compound, space group, system, method, remark, result, observed
PdPtSi, "I-4m2, No. 119", "Au at the Pd position (Au_Pd), 1 in 8", DFT-PBEsol, -, substitution energy 1.39 eV, -
Hf3S8Zr, "P-3m1, No. 164", -, DFT-PBE, -, theoretical largest Eg near the Fermi energy 0.891 eV; theoretical energy of the lowest unoccupied state relative to the highest occupied state 0.891 eV, -
cubic SrTiO3, Pm-3m, "Zr substituting for Ti, 1 in 7", SevenNet-l3i5 (machine-learned potential), -, substitution energy -0.07 eV, -
InN2Sc, "P4/mmm, No. 123", -, MACE-MPA-0 (machine-learned potential), -, isotropic shear modulus μ (Hill approximation) 115.4 GPa; E_Hill 285.4 GPa; elastic modulus C11 362.9 GPa; elastic modulus C12 75.88 GPa; elastic modulus C13 110.8 GPa; elastic modulus C33 306.9 GPa, -
Sb4SeTe5 (010) surface, "Cm, No. 8", 4.2 Å film, DFT-PBEsol, -, conduction band minimum below the vacuum level 3.60 eV, -
Ba2Bi2O2Se3, "C2/m, No. 12", -, SevenNet-l3i5 (machine-learned potential), -, isotropic shear modulus μ (Hill approximation) 15.82 GPa; E_Hill 40.06 GPa; Poisson's ratio (Voigt–Reuss–Hill average) 0.267; isotropic aggregate VP 2.776 km/s; transverse acoustic velocity vT in polycrystalline form 1.566 km/s; elastic Debye temperature θD 171.8 K, -
Hf2SSe2Te, "P3m1, No. 156", "neutral S-on-Se antisite (S_Se) (site 1 of 2), 24-atom cell", PBE+D3(BJ), doubtful, density of states within about 0.4 eV of the Fermi energy 0.181 states/eV per atom, -
copper disulfide (001) surface, "Pa-3, No. 205", 8.6 Å film, DFT (r2SCAN), -, surface energy γ 0.33 J/m2, -
GeBi2Se2Te2, R3m, "sheet, 2 layers", rev-vdW-DF2, -, average nearest-neighbor distance ⟨dNN⟩ 2.944 Å; thickness between the outermost atoms 24.37 Å; average layer-to-layer distance 13.64 Å, -
In2GaPAs2, Cm, "(010) surface, 8.3 Å film", PET-MAD-S 1.6 (machine-learned potential), -, surface energy γ 0.63 J/m2, -
HfN4Ti3, "Cmmm, No. 65", "O at the N position (O_N) (next to 1 Hf and 5 Ti), 6.25% O", DFT (r2SCAN), -, a 6.107 Å; b lattice parameter 8.638 Å; lattice constant c 3.067 Å; avg. dopant–NN distance (6 neighbors) 2.258 Å; relative change in volume per atom 0.276 %, -
HfN3TiZr, "P3m1, No. 156", "C at the N position (C_N) (next to 3 Hf and 3 Zr), 1 in 12", DFT-PBEsol, -, density of states within about 0.4 eV of the Fermi energy 0.333 states/eV per atom, -
WSeTe, -, "neutral Te vacancy in a sheet, 36-atom cell", DFT-PBE, doubtful, conduction band minimum below the vacuum level 4.15 eV, -
TaGe2Sb, R3m, -, DFT-PBEsol, -, volume per atom 20.2 Å³/atom, -
wurtzite InN, P63mc, -, HSEsol, -, theoretical smallest direct gap 0.652 eV, band gap 0.7 eV (approximate)
NiB, Cmcm, "neutral Ni vacancy, 24-atom cell", DFT (r2SCAN), -, density of states within about 0.4 eV of the Fermi energy 0.299 states/eV per atom, -